DFT results

r2SCAN+rVV10 predicts that the reaction C6H15Si* + H2O → C6H16OSi + H* at a full inhibitor layer of butyl(dimethylamino)dimethylsilane (bound by SiMe2(nBu)(NMe2) + H* → SiC6H15* + C2H7N; 2.5 per nm²) on amorphous HfO₂ with 6.7 OH/nm² (surface cell area 1.19 nm²) (remark: this method missed its lab check on layers' densities and losses; one patch of a glass that a learned potential made; the saddle may be that of another motion) has an activation barrier (from the adsorbed state) of 1.24 eV and a transition-state energy (relative to the separated reactants) of 0.16 eV.

ωB97M-V//r2SCAN+rVV10 predicts that the reaction Mo(PhEt)2 → Mo(PhEt)* + PhEt (Mo(PhEt)2 = bis(ethylbenzene)molybdenum) on α-cristobalite SiO₂(101) surface with 4.9 Si-H groups per nm² (surface cell area 1.63 nm²) (remark: r2SCAN+rVV10 missed its lab check on barriers; a lower path may exist; from a constrained structure, not a true saddle) has an activation barrier (from the adsorbed state) of 2.42 eV and a transition-state energy (relative to the separated reactants) of 1.71 eV.